Simulation summary

monoclinic BaSrCd₂Bi₂H₂ in No. 11, superlattice period 2 + 2
functional: r²SCAN
mean interatomic distance between barium and its 4 nearest neighbouring atoms: 2.719 Å
mean interatomic distance between strontium and its 4 nearest neighbouring atoms: 2.561 Å